DFT results

1. α-cristobalite SiO₂(101) surface with 4.9 single silanol groups per nm², C atom (in C4H11NSi; bonded to 3 H and Si; one of 2 alike) of the adsorbed product of the step O-SiMe2(NMe2)* + H → O-SiMe2(NMeCH2)* + H2 (earlier: SiMe2(NMe2)2 binds at O-H and loses NMe2 as HNMe2), coverage 0.61 per nm²: r²SCAN+rVV10 (remark: the product may have lower forms) bond length d(C-H) 1.09 angstrom, bond length d(C-Si) 1.85 angstrom, height along the surface normal, measured from the adsorbate-free slab's topmost heavy atom 2.7 angstrom
2. am-HfO₂ with a surface F concentration of 6.7 at./nm², C atom (bonded to H and 2 C; one of 3 alike) of intact adsorbed pyridine, coverage 0.84 per nm²: r²SCAN+rVV10 (remark: one small patch, and a learned potential made the glass; the surface is metastable, as it has a lower form) bond length d(C-H) 1.08 angstrom, length of the C–C bond 1.39 angstrom, height along the surface normal, measured from the adsorbate-free slab's topmost heavy atom -0.5 angstrom
3. Si(100)-(2×1), with one OH and one H on each dimer, and every OH on the same side of the row, C atom (in C5H8O2; bonded to 3 H and C; one of 2 alike) of reacted acetylacetone (enol) (inserted into a surface Si-Si bond), coverage 0.85 per nm²: r²SCAN+rVV10 (remark: other products may be lower) bond length d(C-H) 1.09 angstrom, length of the C–C bond 1.53 angstrom, height along the surface normal, measured from the adsorbate-free slab's topmost heavy atom 1.0 angstrom
4. bare α-Al₂O₃ (0001) substrate, C atom (bonded to H, 2 C and Co; one of 5 alike) of intact adsorbed CoCp(CO)2, coverage 0.73 per nm²: r²SCAN+rVV10 bond length d(C-H) 1.08 angstrom, length of the C–C bond 1.42 angstrom, bond length d(C-Co) 2.08 angstrom, height along the surface normal, measured from the adsorbate-free slab's topmost heavy atom 4.9 angstrom